First-principles data

scalar-relativistic ωB97M-V gives an isolated neutral Ne–Mn atom pair (collision: head-on, energy: CM frame, electronic state: lowest found) (remark: not checked against measurements) a distance of closest approach (at 1 eV) of 2.002 Å, a distance of closest approach (at 3 eV) of 1.652 Å, a distance of closest approach (at 10 eV) of 1.358 Å, a distance of closest approach (at 30 eV) of 1.101 Å, a distance of closest approach (at 100 eV) of 0.820 Å and a distance of closest approach (at 300 eV) of 0.588 Å.
scalar-relativistic r²SCAN gives an isolated neutral Ru–Pt atom pair (collision: head-on, energy: CM frame, electronic state: lowest found) (remark: not checked against measurements) a distance of closest approach (at 300 eV) of 0.963 Å, a distance of closest approach (at 1000 eV) of 0.734 Å and a distance of closest approach (at 3000 eV) of 0.538 Å.
scalar-relativistic CCSD(T) predicts that an isolated neutral P–Ca atom pair (collision: head-on, energy: CM frame, electronic state: lowest found) (remark: not checked against measurements) has a distance of closest approach (at 1000 eV) of 0.4411 Å and a distance of closest approach (at 3000 eV) of 0.2825 Å.
scalar-relativistic r²SCAN predicts that an isolated neutral Be–Nb atom pair (collision: head-on, energy: CM frame, electronic state: lowest found) (remark: not checked against measurements) has a distance of closest approach (at 1 eV) of 1.728 Å, a distance of closest approach (at 3 eV) of 1.564 Å, a distance of closest approach (at 10 eV) of 1.267 Å, a distance of closest approach (at 30 eV) of 1.019 Å, a distance of closest approach (at 100 eV) of 0.766 Å and a distance of closest approach (at 300 eV) of 0.544 Å.
scalar-relativistic Hartree-Fock predicts that a single gas-phase pair of neutral Co atoms (collision: head-on, energy: CM frame, electronic state: lowest found) (remark: not checked against measurements) has a distance of closest approach (at 10 eV) of 1.540 Å, a distance of closest approach (at 30 eV) of 1.230 Å, a distance of closest approach (at 100 eV) of 0.932 Å, a distance of closest approach (at 300 eV) of 0.715 Å, a distance of closest approach (at 1000 eV) of 0.520 Å and a distance of closest approach (at 3000 eV) of 0.3696 Å.
scalar-relativistic Hartree-Fock gives an isolated neutral Ni–Bi atom pair (collision: head-on, energy: CM frame, electronic state: lowest found) (remark: not checked against measurements) a distance of closest approach (at 1000 eV) of 0.672 Å and a distance of closest approach (at 3000 eV) of 0.4934 Å.
scalar-relativistic r²SCAN predicts that an isolated neutral Pt–Hg atom pair (collision: head-on, energy: CM frame, electronic state: lowest found) (remark: not checked against measurements; lacks spin-orbit coupling, which matters here) has a distance of closest approach (at 1 eV) of 2.095 Å, a distance of closest approach (at 3 eV) of 1.979 Å, a distance of closest approach (at 10 eV) of 1.786 Å, a distance of closest approach (at 30 eV) of 1.564 Å and a distance of closest approach (at 100 eV) of 1.294 Å.
scalar-relativistic MP2 gives an isolated pair of neutral H and Nb atoms (lowest electronic state found, head-on collision, by centre-of-mass energy) (remark: not checked against measurements) a distance of closest approach (at 1 eV) of 1.211 Å, a distance of closest approach (at 3 eV) of 1.123 Å, a distance of closest approach (at 10 eV) of 0.949 Å, a distance of closest approach (at 30 eV) of 0.743 Å, a distance of closest approach (at 100 eV) of 0.519 Å and a distance of closest approach (at 300 eV) of 0.3342 Å.